- Si(100)-(2×1), with one H on each dimer atom, then modified (added HF: 5.1 per nm²), recoil ejection of H from the surface, kick along the outward normal to the H atom, which has 1 H-Si bond to the surface and is outermost, 1.18 nm² cell at 0 K: r²SCAN (remark: on a coarse k-mesh that may miss the band edges) calculated VBM–CBM gap of the slab before the recoil kick 1.88 eV